First-principles data

| crystal | symmetry | system | functional | remark | γ_eng at τ_peak [%] |
|---|---|---|---|---|---|
| tetragonal titanium monoaluminide | P4/mmm, no. 123 | L1₀ lattice, sheared in the [11-2] direction on the (111) plane, remaining stresses relaxed | GGA-PBEsol | not checked against measurements; in r2SCAN an instability sets in before the peak | 21 |